DFT results

Formula  Theory  W_sep [J m-2]  d_min (film–substrate) [angstrom]  Interface dipole Δ [eV]
P213 RuSi(110) on Pmc21 ScAlN2(010) [wurtzite (10-10)]  r²SCAN+rVV10  3.12  1.74  3.32
Cmcm InVO4(010) on I-42d CdSnP2(101)  r²SCAN+rVV10  1.17  1.61  2.79